| Crystal | Symmetry | Method | Remark | Formation energy referenced to the Cc phases of GeSSe and SiSSe [meV atom⁻¹] |
|---|---|---|---|---|
| triclinic SiGeS2Se2 | P1 | PBEsol+D3(BJ) | doubtful: it includes the strain energy of another functional's geometry | -4.536 |